OsBr2 + Br⁺ + 2e⁻ channel in the electron ionization of gas-phase OsBr3 by ωB97M-V//ωB97X-D3(BJ) (remark: not checked against measurements) -> thermodynamic threshold (T = 0 K) 14.04 eV
reaction MgBr(NH2)(g) + e⁻ → Mg(NH2)⁺(g) + Br⁻(g) + e⁻ by ωB97M-V//ωB97X-D3(BJ) (remark: not checked against measurements) -> thermodynamic threshold (T = 0 K) 8.01 eV
electron-impact ion-pair formation from gas-phase Ta(SiH3)Cl4 yielding TaCl4⁺ and SiH3⁻ by B2GP-PLYP-D3(BJ)//ωB97X-D3(BJ) (remark: not checked against measurements) -> thermodynamic threshold (T = 0 K) 7.83 eV
SbF + O⁻ channel of DEA to gaseous SbOF by CCSD(T)//ωB97X-D3(BJ) (remark: not checked against measurements) -> thermodynamic threshold (T = 0 K) 3.39 eV
gas-phase ion-pair formation e⁻ + AlH2(tBu) → AlH(tBu)⁺ + H⁻ + e⁻ by CCSD(T)//ωB97X-D3(BJ) (remark: not checked against measurements) -> thermodynamic threshold (T = 0 K) 9.25 eV
the gas-phase dissociative ionization e⁻ + Si(vinyl)F2 → Si(vinyl)F + F⁺ + 2 e⁻ by ωB97M-V//ωB97X-D3(BJ) (remark: not checked against measurements) -> thermodynamic threshold (T = 0 K) 22.30 eV
gas-phase dissociative ionization e⁻ + Hf(SiH3)(OMe)3 → Hf(SiH3)(OMe)2 + OCH3⁺ (rearranged) + 2 e⁻ by r2SCAN-D4//ωB97X-D3(BJ) (remark: not checked against measurements) -> thermodynamic threshold (T = 0 K) 12.68 eV
gas-phase ion-pair formation e⁻ + EtOH → C2H5⁺ + OH⁻ + e⁻, parent molecule: ethanol by PBE0-D3(BJ)//ωB97X-D3(BJ) (remark: not checked against measurements) -> thermodynamic threshold (T = 0 K) 10.43 eV
the gas-phase ion-pair formation e⁻ + ZnCl2(C2H4) → ZnCl(C2H4)⁺ + Cl⁻ + e⁻ by CCSD(T)//ωB97X-D3(BJ) (remark: not checked against measurements) -> thermodynamic threshold (T = 0 K) 7.54 eV
gas-phase dissociative electron attachment e⁻ + ZnMe(NMe2) → ZnMe + NMe2⁻ by CCSD(T)//ωB97X-D3(BJ) (remark: not checked against measurements) -> thermodynamic threshold (T = 0 K) 2.68 eV
the gas-phase dissociative ionization e⁻ + ZnMeI → ZnMe⁺ + I + 2 e⁻ by PBE0-D3(BJ)//ωB97X-D3(BJ) (remark: not checked against measurements) -> thermodynamic threshold (T = 0 K) 10.77 eV
gas-phase dissociative electron attachment e⁻ + IrMeF2 → IrMeF⁻ (rearranged) + F by CCSD(T)//ωB97X-D3(BJ) (remark: not checked against measurements; a ground state's spin is unsure) -> thermodynamic threshold (T = 0 K) 1.99 eV
gas-phase reaction e + Sb(CF3) → Sb⁺ + CF3 + 2e by B2GP-PLYP-D3(BJ)//ωB97X-D3(BJ) (remark: not checked against measurements; an atom's spin-orbit lowering may be too small) -> thermodynamic threshold (T = 0 K) 10.59 eV
dissociative electron capture by gaseous BBr2I to give BBr2⁻ and atomic iodine by ωB97M-V//ωB97X-D3(BJ) (remark: not checked against measurements) -> thermodynamic threshold (T = 0 K) 1.69 eV
the gas-phase ion-pair formation e⁻ + AsHMe2 → AsMe2⁺ + H⁻ + e⁻ by PBE0-D3(BJ)//ωB97X-D3(BJ) (remark: not checked against measurements) -> thermodynamic threshold (T = 0 K) 10.23 eV
the gas-phase dissociative ionization e⁻ + nBuOH → CH2CH2OH + C2H5⁺ + 2 e⁻, parent molecule: 1-butanol by B2GP-PLYP-D3(BJ)//ωB97X-D3(BJ) (remark: this method's mean absolute error is over its lab check's limit) -> thermodynamic threshold (T = 0 K) 11.72 eV
dissociative electron capture by gaseous RuOF to give RuO⁻ and atomic fluorine by ωB97M-V//ωB97X-D3(BJ) (remark: not checked against measurements; a ground state's spin is unsure) -> thermodynamic threshold (T = 0 K) 3.48 eV
gas-phase dissociative ionization e⁻ + Zr(OMe) → Zr⁺ + OCH3 + 2 e⁻ by r2SCAN-D4//ωB97X-D3(BJ) (remark: not checked against measurements; an atom's spin-orbit lowering may be too small) -> thermodynamic threshold (T = 0 K) 11.05 eV
the gas-phase dissociative electron attachment e⁻ + P(tBu)Cl2 → P(tBu)Cl⁻ + Cl by ωB97M-V//ωB97X-D3(BJ) (remark: not checked against measurements) -> thermodynamic threshold (T = 0 K) 2.25 eV
gas-phase ion-pair formation e⁻ + RuCpMe(CO) → RuMe(CO)⁺ + Cp⁻ + e⁻ by ωB97M-V//ωB97X-D3(BJ) (remark: not checked against measurements) -> thermodynamic threshold (T = 0 K) 9.39 eV
gas-phase ion-pair formation e⁻ + MoCl4(NEtMe) → MoCl3(NEtMe)⁺ + Cl⁻ + e⁻ by B2GP-PLYP-D3(BJ)//ωB97X-D3(BJ) (remark: not checked against measurements; spin-contaminated) -> thermodynamic threshold (T = 0 K) 6.39 eV
the gas-phase dissociative ionization e⁻ + Ru(CO)3(PMe3) → Ru(CO)2(PMe3)⁺ + CO + 2 e⁻ by r2SCAN-D4//ωB97X-D3(BJ) (remark: not checked against measurements) -> thermodynamic threshold (T = 0 K) 8.52 eV
GeBr2 + H⁺ + 2e⁻ channel in the electron ionization of gas-phase GeHBr2 by r2SCAN-D4//ωB97X-D3(BJ) (remark: not checked against measurements) -> thermodynamic threshold (T = 0 K) 15.06 eV
dissociative electron ionisation of isolated InF(NH2)2 (products: InF(NH2), NH2⁺, 2 e⁻) by CCSD(T)//ωB97X-D3(BJ) (remark: not checked against measurements) -> thermodynamic threshold (T = 0 K) 14.15 eV